* Pb0.5Sr0.5SnO3/SrSnO3 heterostructure, coherently strained to (001)-oriented Pb0.5Sr0.5SnO3: a dielectric-dependent hybrid + spin-orbit coupling (remark: this method failed a lab check: barrier for electrons) band offset CBM(SrSnO3) − CBM(Sr0.5Pb0.5SnO3) -0.128 eV
* In0.3125Ga0.6875P/GaAs0.6875P0.3125 on GaAs(001): HSE06 + spin-orbit coupling band offset CBM(GaAs0.6875P0.3125) − CBM(In0.3125Ga0.6875P) -0.099 eV, band offset VBM(In0.3125Ga0.6875P) − VBM(GaAs0.6875P0.3125) -0.311 eV, theoretical Eg(In0.3125Ga0.6875P) 1.960 eV, theoretical Eg(GaAs0.6875P0.3125) 1.550 eV